First-principles data

formula  symmetry  system  theory  calculated largest spacing between adjacent energy levels near the Fermi level [eV]  calculated HOMO-LUMO energy gap ΔE_HL [eV]
IrN2  P21/c  Ta substituting for Ir, 1 in 12  HSE06  0.979  0.979